First-principles data

We ran r²SCAN on WP$_{2}$H [R$\bar{3}$m] and found that its electronic dielectric constant is 16.12.

When tetragonal CsAuI3 perovskite [I4/mmm] is calculated with r2SCAN+rVV10, the calculated direct band gap is 0.57 eV. In experiments on it, the band gap is 1.31 eV (mixed-valence double perovskite, direct).

When SrSiP2 [I-42d] is calculated with r²SCAN, the magnetization M is 0.00 μ_B/atom.

When Sr$_{2}$IrB [Cmce] is calculated with r²SCAN, the enthalpy of formation is -0.39 eV/atom.

We ran r²SCAN on ScBe$_{2}$P$_{2}$ [P$\bar{3}$m1] and found that its solar-weighted absorptance of a planar surface is 56 %, its localized surface plasmon resonance quality factor −ε$_{1}$/ε$_{2}$ at 633 nm is 0.00, its reflectivity R(λ = 633 nm) is 32 %, its visible light transmittance of a film 10 nm thick is 42 %, its variation of reflectance R with polarisation at 633 nm is 17 points and its color coordinate difference a* − b* is 6.

We ran r2SCAN+rVV10 on LiLaCdSb$_{2}$ [Cmc2$_{1}$] and found that its magnetization M is 0.00 μ_B/atom.

We ran r2SCAN+rVV10 on LiWO$_{2}$N [Cc] (remark: without LO-TO splitting) and found that its highest phonon wavenumber at q = 0 (without LO–TO splitting) is 1067 1/cm.

We ran r2SCAN+rVV10 on zinc iodide (ZnI$_{2}$) [P$\bar{4}$m2] and found that its magnetization M is 0.00 μ_B/atom.

When BaCdSb$_{2}$ [Imm2] is calculated with HSE06+D3, the magnetization M is 0.00 μ_B/atom.

We ran linear response in PBEsol on Cd6In5 [P4/mmm] and found that its EPC constant λ is 0.83.

When AgSb$_{2}$Se$_{3}$Cl [P2$_{1}$/m] is calculated with r2SCAN+rVV10, the lowest Γ-point optical vibrational wavenumber is 34 1/cm and the max. Gamma-point phonon frequency (incl. LO/TO splitting) is 210 1/cm.

We ran r²SCAN on ZrNiZn$_{2}$ [F$\bar{4}$3m] and found that its calculated density is 7.93 g cm⁻³, its ΔE vs. competing phases is 49 meV per atom, its cohesive energy per atom is 3.66 eV/atom and its N(E$_{F}$) is 0.37 per eV per atom.

When Bi2SiO5 [Aem2] is calculated with r²SCAN, the electron effective mass for density of states calculations is 0.53 m0, the minimum directional electron effective mass is 0.36 m0, the electron effective mass in the heaviest direction is 1.36 m0, the CB to CB+1 separation ΔE at the CBM k-point is 1.21 eV, the m*$_{DOS}$,h is 1.88 m0 and the hole effective mass in the lightest direction is 0.74 m0.

We ran r²SCAN on NaTl2ScI6 [Fm-3m] and found that its calculated density is 5.00 g cm⁻³, its ΔE vs. competing phases is 86 meV per atom and its cohesive energy per atom is 2.77 eV/atom.

We ran r2SCAN+rVV10 on potassium tetrafluorobromate (KBrF$_{4}$) [I4/mcm] and found that its calculated density is 3.18 g cm⁻³, its ΔE vs. competing phases is -73 meV per atom and its cohesive energy per atom is 2.77 eV/atom.

When CsYZnTe3 [Cmcm] is calculated with r2SCAN+rVV10, the CBM effective mass is 0.56 m0.